DFT results

[r2SCAN] an extra Fe atom in fluorosilicate glass (SiOF) with 7% F, charge +1, mean over cells (remark: the glass is a bond-switching model): Bader charge of Fe (at the transition state of migration) = 0.87 e, net spin moment (at the transition state of migration) = 3 μB, distance from Fe to its nearest atom (at the transition state of migration) = 2.10 Å, strain energy of the glass (at the transition state of migration) = 0.59 eV